{"compound": "potassium magnesium indium bromide K3MgIn3Br8", "space_group": "R-3m", "method": "r2SCAN+rVV10", "electron mass m* in the basal (ab) plane [mₑ]": 1.2, "effective mass of electrons along the crystallographic c axis [mₑ]": 0.76}
{"compound": "RbBe2B2O4(BO3)", "space_group": "Pmn21", "method": "DFT (r2SCAN)", "effective mass of electrons along the crystallographic c axis [mₑ]": 0.52, "a-axis electron effective mass [mₑ]": 0.67, "effective electron mass in the b direction [mₑ]": 0.91}